Computed values

Within rev-vdW-DF2//r2SCAN+rVV10, the reaction GaCH3(g) → GaCH3* (adsorption of a growth species) on clean Si(001)-2×1, with its top layer of Ge (2.36 nm² surface cell) (remark: not checked against measurements) is found to have an adsorption energy (negative if bound) of -1.91 eV.
Within r2SCAN meta-GGA, an In atom (neighbours O at 2.06, 2.08, 2.12, 2.21, 2.34 and 2.44 Å; nearest metal Ga at 3.06 Å; 2.89 Å from the defect) at interstitial H (charge 0; as H on metal; nearest metals Zn at 1.8 Å, In at 2.4 Å, Zn at 2.5 Å, In at 2.9 Å and Ga at 3.2 Å) in amorphous InGaZnO4 of low density (5.53 g/cm³) (remark: a learned potential made the glass; this form is never the stable one in HSE06) is found to have a s-projected atomic spin population (PAW sphere) of -0.001 electrons, a p-orbital spin population in the atom's PAW sphere of -0.001 electrons and a d-orbital spin population in the atom's PAW sphere of 0.000 electrons.
Within HSE06 (relaxed in HSE06), substitutional hydrogen on an oxygen site, H_O, in amorphous indium gallium zinc oxide (In:Ga:Zn = 1:1:2) (sample size 24 (sites that can act as electron traps), Fermi level at EC) (remark: a learned potential made the glass; not checked against measurements) is found to have a percentage of sites whose stable charge state is +1 of 100 %.
CH4/fluorinated m-HfO2(-111) (18.3 F nm⁻²) (associative (non-dissociative) adsorption at 0.76 nm⁻²) was studied in r2SCAN+rVV10 (remark: the surface is metastable, as it has a lower form), where its net Bader charge of the adsorbate equals 0.02 e and its adsorption-induced vacuum level shift equals -0.11 eV.
Within r2SCAN meta-GGA, Sr7Au3 intermetallic (P63mc) (geometry optimized at the r²SCAN level) is found to have a ρ₀λ product along a (constant mean free path approximation) of 41.9 ×10⁻¹⁶ Ω m², a ρ₀λ product along c (constant mean free path approximation) of 36.4 ×10⁻¹⁶ Ω m² and a resistivity-mean free path product ρλ in the constant-λ approximation (from the orientationally averaged conductivity) of 39.9 ×10⁻¹⁶ Ω m².
Within rev-vdW-DF2//r2SCAN+rVV10, the reaction O-Hf(NEtMe)2(OH)* + H2O → O-Hf(NEtMe)(OH)2* + HNEtMe (co-reactant's ligand exchange; following O-H* + Hf(NEtMe)4 → O-Hf(NEtMe)3* + HNEtMe and then O-Hf(NEtMe)3* + H2O → O-Hf(NEtMe)2(OH)* + HNEtMe; the grafted Hf is bonded to one O and one OH of the surface) on α-cristobalite SiO2(101) with 4.9 single Si-OH groups per nm² (surface cell area 1.63 nm²) (remark: r2SCAN+rVV10 missed its lab check on barriers; a lower path may exist) is found to have an energy barrier measured from the adsorbed state of 0.55 eV, a relative energy of the transition state (zero = separated reactants) of -0.25 eV, an Ea,rev (from adsorbed products) of 0.74 eV and an overall energy barrier including desorption (largest rise from any state to a later one) of 0.66 eV.
Within a collision-limit estimate on ωB97M-V//PBE0-D3(BJ), the gas-phase reaction CdI → Cd + I (remark: not checked against measurements) is found to have a maximum possible log10 k∞ at 200 °C, k∞ in s⁻¹ of 3.2, a maximum possible log10 k∞ at 300 °C, k∞ in s⁻¹ of 5.0 and a maximum possible log10 k∞ at 400 °C, k∞ in s⁻¹ of 6.3.
The reaction BH2* → BH* + H* (decomposition of an adsorbed fragment; the group's H moves to a surface Ge atom that is two bonds from its site, and its B atom bonds to a surface Sn atom that is bonded to its site) at the two atoms of one dimer (Ge-BH2 and Sn-H) on otherwise clean Ge(001)-(2×1) surface (surface cell area 2.56 nm²) was studied in transition-state theory on r2SCAN+rVV10 (remark: this method missed its lab check on barriers; the surface rearranged as it relaxed), where its log10 of the rate constant in s⁻¹ at 300 °C equals -1.7, its log10 of the rate constant in s⁻¹ at 400 °C equals 0.6 and its log10 of the rate constant in s⁻¹ at 500 °C equals 2.2.
Within rev-vdW-DF2 on r2SCAN+rVV10 geometries, the reaction Zr-O + H2O → Zr-OH + H-O of one molecule with one Zr-O bond in glassy ZrSiO4 (for one 2.07 Å Zr–O bond chosen for its low-energy transition state, attacked Zr coordinated by 5 O, leaving O by 3 Zr, Zr–O–Zr angles 99° and 155° to that bond) (remark: the same calculation in r2SCAN+rVV10 missed its lab check on reaction energies; a learned potential made the glass; other bonds change too; the search is unsure in glasses with a metal; the attacked bond doesn't fully break) is found to have a net reaction energy E_rxn (reference: molecule in vacuum and empty glass matrix, negative values favorable) of -0.94 eV.
oxygen vacancy with 2 incorporated hydrogen atoms near the interface of amorphous HfO2 on amorphous In2O3 (at a depth of 2.4 Å in amorphous In2O3 from interface 1) was studied in r2SCAN meta-GGA (remark: one site in one model; a lower structure may be missing; the passivant doesn't stay bonded at the defect; a nearby site is lower; a lower state of another sort isn't counted; not checked against measurements), where its Eb relative to 2 free H atoms (positive if bound), EF at the VBM of a-In2O3 equals 8.07 eV, its Eb relative to 2 free H atoms (positive if bound), EF at midgap of a-In2O3 equals 6.94 eV and its total binding energy with respect to 2 isolated H atoms (positive = stable), Fermi level at the a-In2O3 conduction band edge equals 5.82 eV.
Within HSE06-D3(BJ)//r2SCAN+rVV10, RuO4 adsorbed on a full inhibitor layer of 1,2,4-triazole (bound by triazole + NH2* → C2H2N3* + NH3; 3.4 per nm²), less one molecule per cell, on amorphous Si3N4 with 4.3 NH2 and 4.3 NH per nm² (1.16 nm² cell) (remark: not checked against measurements; one patch of a glass that a learned potential made; the slab has a lower form) is found to have a molecular ΔE_ads (negative for binding) of -0.62 eV.
Within one-shot HSE06 on r2SCAN+rVV10 orbitals and geometries, a vacuum-separated ZrO2 (100) slab containing 6 cation planes and constructed from the antipolar orthorhombic structure (space group Pbca) (each surface loses 1 O per 27 Å² cell and gains 2 Cl per O lost, hkl referred to a 10.1 × 5.3 × 5.1 Å cell) (remark: not checked against measurements; the k-mesh can miss a band edge) is found to have an electron affinity from the bulk CBM, averaged over both surfaces of 4.21 eV.
Within PBEsol on HSE06 geometries, Re_Si in diamond cubic Si (charge +1, spin 1, about Td symmetry, nucleus: Si with 3 Si at 2.37 Å and 1 Re at 2.41 Å, 2.41 Å from the atom with the most spin, mean of 4 alike) (remark: another electronic state than HSE06's; not a gapped ground state in this method) is found to have a net unpaired spin inside the atomic Voronoi polyhedron of 0.010 electrons.
Within HISS, F on O's site in amorphous In-Ga-Zn oxide (In:Ga:Zn = 3:2:1) (at an O site originally bonded to Ga at 1.88 Å, Zn at 2.15 Å, In at 2.17 Å, Ga at 2.25 Å) (remark: a learned potential made the glass; not checked against measurements; one site in one model) is found to have a (+/−) defect level below the bottom of the conduction band of -0.13 eV.
An In atom (neighbours O at 2.13, 2.15, 2.16, 2.16, 2.17 and 2.60 Å; nearest metal Ga at 2.97 Å; 4.24 Å from the defect) at an O vacancy (charge +1; the missing O was bonded to 2 In and 1 Ga; nearest metals Ga at 1.8 Å, In at 2.1 Å, In at 2.7 Å, In at 2.9 Å and In at 3.7 Å) in indium gallium oxide (amorphous, 3 In per 1 Ga) was studied in HSE06 on r2SCAN geometries (remark: not checked against measurements; a learned potential made the glass; this method's Ga and In couplings were 30 to 70% too small in two measured radicals; the isotropic part lacks core polarization; this form is never the stable one in HSE06), where its A_iso(¹¹⁵In) equals 62.7 MHz, its ¹¹⁵In hyperfine coupling tensor principal component (smallest in magnitude) equals 61.2 MHz, its intermediate-magnitude principal value of the ¹¹⁵In hyperfine tensor equals 61.3 MHz and its ¹¹⁵In hyperfine coupling tensor principal component (largest in magnitude) equals 65.5 MHz.
Within LAK on r2SCAN geometries, a Ga atom (bonded to 4 O and 1 H; to 5 O without the defect; 1.85 Å from the defect) at an O vacancy holding one H (charge -1; as H on metal; the missing O was bonded to 1 In, 1 Ga and 2 Zn; nearest metals Zn at 1.6 Å, In at 1.6 Å, Zn at 2.1 Å, Zn at 2.4 Å and Ga at 2.9 Å) in a-InGaZnO (In:Ga:Zn = 1:1:4) (remark: such values missed their lab check; a learned potential made the glass; it may ionize in a larger cell; metals trap two of the electrons, and in HSE06 such forms are almost never as stable as charge +1) is found to have a C_Q(⁷¹Ga) of -18.4 MHz.